Within DFT-r2SCAN, carbon impurity at the CSL Σ9 (221)[1-10] symmetric tilt boundary in fcc iridium (solute swapped for an Ir atom 0.9 Å from the plane of the boundary, one per 0.89 nm² of boundary area) (remark: this method missed its lab check; the solute relaxes over 1 Å off that site) is found to have an E_seg vs. interstitial solute in bulk Ir (E_seg < 0: segregation favored) of -0.39 eV.